{"compound": "LiMn3Fe2S6", "space_group": "C2", "system": "transition: Curie", "method": "r2SCAN linear response", "Curie-Weiss temperature by linear response [K]": -1109, "magnon bandwidth by linear response [meV]": 145, "spin-wave stiffness by linear response [meV Å²]": 430}
{"compound": "rhombohedral AgFeF₄", "space_group": "R3̄", "method": "r²SCAN", "calculated band gap [eV]": 2.22}
{"compound": "trigonal ScCrS₂", "space_group": "P3̄m1", "method": "r²SCAN", "net moment [μB per atom]": 0.00}
{"compound": "tetragonal LaRhPd₂", "space_group": "P4/mmm", "method": "GGA-PBE", "volume [Å³ per atom]": 18.5}